Calculated properties

compound, case, functional, shortest bond from adsorbate C to surface Mo [Å], shortest bond from adsorbate O to surface Mo [Å], maximum change in C–C bond length upon adsorption [Å], largest change in carbon-oxygen bond length on adsorption [Å], largest change in carbon-hydrogen bond length on adsorption [Å]
phenol adsorbed on bare Mo(110), 0.89 intact molecules per nm², r²SCAN+rVV10, 2.20, 2.40, 0.074, 0.039, 0.021